First-principles data

When Pb4SiGe5 [Imm2] is calculated with DFT-LDA (remark: doubtful: it includes the strain energy of another functional's geometry), the E_f is 0.27 eV/atom. We ran rev-vdW-DF2 on ZnGe2ZrO5 [P3m1] and found that its E_f is -1.85 eV/atom. When Ru2IrNi [P-6m2] is calculated with PET-OMat-S (machine-learned potential), the E_f is 0.08 eV/atom. When Sc3AlN4 [R-3m] is calculated with GGA-PBEsol, the E_f is -1.87 eV/atom. When Hf2CN [Cm] is calculated with GGA-PBE, the E_f is -1.20 eV/atom. When Na2PO8F [P3] is calculated with DFT-LDA (remark: doubtful: it includes the strain energy of another functional's geometry), the E_f is -0.86 eV/atom. We ran LAK on KCuZrS3 [Cmcm] (remark: doubtful: it includes the strain energy of another functional's geometry) and found that its E_f is -1.53 eV/atom. When Cd2SeTe [P-4m2] is calculated with SevenNet-0 (machine-learned potential), the E_f is -0.55 eV/atom. When BaSr2MgSn2O8 [P-3m1] is calculated with PW91 (remark: doubtful: it includes the strain energy of another functional's geometry), the E_f is -2.25 eV/atom. When LiVOF2 [C2/c] is calculated with PBE+U, the E_f is -2.98 eV/atom. We ran GGA-PBEsol on a freestanding sheet of WMoTe4 and found that its E_f is -0.17 eV/atom. We ran PBE+U on K2FeNb5O15 [Cmmm] and found that its E_f is -2.76 eV/atom. When YReRu2Si2 [Cmmm] is calculated with WC (remark: doubtful: it includes the strain energy of another functional's geometry), the E_f is -0.52 eV/atom. We ran LAK on Sr2SnRuO6 [I4/m] (remark: doubtful: it includes the strain energy of another functional's geometry) and found that its E_f is -2.33 eV/atom. We ran rev-vdW-DF2 on Li2Zn [R3m] and found that its E_f is -0.05 eV/atom. When PbGe3Se8 [Cmmm] is calculated with GGA-PBEsol, the E_f is 0.09 eV/atom. When CsOs2S6 [Fd-3m] is calculated with PET-OMat-S (machine-learned potential), the E_f is -0.15 eV/atom. When Co2PdNiP2 [P-62m] is calculated with GGA-PBE, the E_f is -0.35 eV/atom. We ran WC on Zn2CrGe2 [Imm2] (remark: doubtful: it includes the strain energy of another functional's geometry) and found that its E_f is 0.22 eV/atom. When Zn5S4Se [R3m] is calculated with GGA-PBEsol, the E_f is -0.78 eV/atom. We ran GGA-PBE on LuInAl2O6 [Cm] (remark: doubtful: it includes the strain energy of another functional's geometry) and found that its E_f is -2.69 eV/atom. We ran AM05 on Ni7Ge2Si2 [P3m1] (remark: doubtful: it includes the strain energy of another functional's geometry) and found that its E_f is -0.38 eV/atom. We ran MACE-MPA-0 (machine-learned potential) on Mn2Au3Ni3 [P-4m2] and found that its E_f is -0.03 eV/atom. We ran DFT-LDA on TiSi2C3 [P3m1] and found that its E_f is -0.14 eV/atom. When TiWN [P3m1] is calculated with GGA-PBEsol, the E_f is -0.92 eV/atom. When T2-phase sodium niobate is calculated with r2SCAN meta-GGA (remark: doubtful: it includes the strain energy of another functional's geometry), the E_f is -2.64 eV/atom. In the lab, NaNbO3 (Pbcm) shows a formation enthalpy of -1315.9 kJ/mol (298 K). We ran revPBE+D3(BJ) on Sb4GaN5 [R3m] (remark: doubtful: it includes the strain energy of another functional's geometry) and found that its E_f is 0.61 eV/atom. We ran DFT-LDA on InSbSe3 [R3m] and found that its E_f is -0.42 eV/atom. When SrAl2SnO6 [R32] is calculated with SevenNet-l3i5 (machine-learned potential), the E_f is -2.43 eV/atom. When Mo3Cr3Si2 [R32] is calculated with GGA-PBE (remark: doubtful: it includes the strain energy of another functional's geometry), the E_f is -0.28 eV/atom. We ran r2SCAN meta-GGA on Mg3B5C [Amm2] (remark: doubtful: it includes the strain energy of another functional's geometry) and found that its E_f is -0.18 eV/atom. When GeSi5N8 [I-4] is calculated with GGA-PBE, the E_f is -0.83 eV/atom.